Calculated properties

We ran r2SCAN meta-GGA on Ca2MgNi2O6 (space group Amm2) and found that its magnetic moment is 0.2 μ_B/atom.

We ran HSEsol on the (010) surface of MnFe3Co (space group Imm2) (film thickness 5.2 Å) (remark: doubtful: the result may owe much to the strain of another method's geometry) and found that its magnetic moment is 2.9 μ_B/atom.

We ran HSE06 hybrid DFT on the (100) surface of Pt6Ni5Al (space group C2/m) (6.5 Å film) and found that its magnetic moment is 0.7 μ_B/atom.

We ran DFT (PBEsol) on Fe2Pt2Pd5 (space group C2/m) and found that its magnetic moment is 0.9 μ_B/atom.

When MnBiO4 (space group I41/amd) is calculated with HISS, the magnetic moment is 0.3 μ_B/atom.

We ran DFT (PBEsol) on a (100) slab of YMnFeGe2 (thickness ≈ 8 Å, Cr substituted for the outermost Mn) and found that its magnetic moment is 0.7 μ_B/atom.

We ran SOGGA on the (100) surface of U2Pd2In (space group P4/mbm) (film thickness 11.2 Å) and found that its magnetic moment is 1.0 μ_B/atom.

We ran DFT (PBEsol) on the (110) surface of CeCu2In (space group Fm-3m) (9.4 Å film) and found that its magnetic moment is 0.1 μ_B/atom.

When VSn2TaTe2Se6 (space group Pm) is calculated with v2-sregTM, the magnetic moment is 0.1 μ_B/atom.

When the (100) surface of PuMn2Si2 (space group I4/mmm) (film thickness 7.6 Å) is calculated with PBEsol+SOC, the magnetic moment is 1.7 μ_B/atom.

We ran optPBE-vdW on the (110) surface of ScTiCo2 (space group Fm-3m) (4.3 Å film) and found that its magnetic moment is 0.0 μ_B/atom.

We ran DFT (PBEsol) on the (11-20) surface of PtPdNi2 (space group R3m) (film thickness 8.0 Å) and found that its magnetic moment is 0.6 μ_B/atom.